rutile FeF2 (P42/mnm) by r²SCAN+U+rVV10 → heat of formation -2.54 eV atom⁻¹ [lab value: formation enthalpy -168.7 kcal/mol (298 K)]
NpRu2Zn (R-3m) by DFT-PBE → heat of formation 0.04 eV atom⁻¹